{"compound": "MgY3O", "space_group": "C2/m", "system": "B substituting for O, 1 in 7", "method": "DFT-HSE06", "D(E) averaged from about 0.4 eV below to about 0.4 eV above EF [states/eV per atom]": 0.492}
{"compound": "FePt3Cu2", "space_group": "Cmmm", "method": "DFT-PBEsol", "D(E) averaged from about 0.4 eV below to about 0.4 eV above EF [states/eV per atom]": 0.719, "degree of spin polarisation around EF [%]": -25.64, "GH [GPa]": 76.18, "polycrystalline Young's modulus (Hill) [GPa]": 205.1, "maximum local spin moment [Bohr magnetons]": 3.129, "Poisson's ratio from the Hill-averaged bulk and shear moduli": 0.346}